Computed values

| formula | symmetry | theory | remark | result |
|---|---|---|---|---|
| trigonal Co₅NiPd₄ | P3m1 | PBEsol+DMFT | - | highest long-lived on-site d-electron moment in the paramagnetic (PM) phase 1.741 Bohr magnetons; max. d-shell μ_inst 1.949 Bohr magnetons |
| trigonal Ag₂S₂Sr | P3̄m1 | DFT-PBEsol | doubtful | direction-averaged optical dielectric constant 7.871; isotropically averaged refractive index n(λ → ∞) 2.806 |